Computed values

We ran LDA on the (100) face of monoclinic NiCu<sub>2</sub> (C2/m) (t<sub>film</sub> = 3.8 Å) (remark: doubtful: it includes the strain energy of another functional's geometry) and found that its surface energy per unit area is 2.74 J/m².
When the (11-20) surface of RbCd4As3 (R-3m) (11.2 Å film) is calculated with SevenNet-l3i5 (machine-learned potential), the surface energy per unit area is 0.32 J/m².